* Sr$_2$ZnTe$_2$F$_2$ in P$\bar{4}$m2, #115, (100)-plane biaxial strain: +2.4%: r2SCAN (remark: without LO-TO splitting) highest zone-center phonon frequency 271 cm⁻¹
* hcp Ni in P63/mmc, +3% shear strain between [1-100] and [11-20]: ADP (force field) (remark: without LO-TO splitting) highest zone-center phonon frequency 325 cm⁻¹
* Hg$_5$S$_4$Se in Cm, #8: PBEsol (remark: without LO-TO splitting) highest zone-center phonon frequency 280 cm⁻¹
* FrK$_3$F$_4$ in Cmmm, #65: HSE06 (remark: without LO-TO splitting) highest zone-center phonon frequency 270 cm⁻¹